Calculated properties

We ran GGA-PBEsol on C15 HfZn$_2$ (Fd-3m, no. 227) and found that its bulk modulus is 130 GPa.